{"compound": "KRhSe2", "space_group": "R-3m", "system": "+2% uniaxial strain along [0001], other dimensions held", "method": "HSE06", "electron band mass [m0]": 0.31}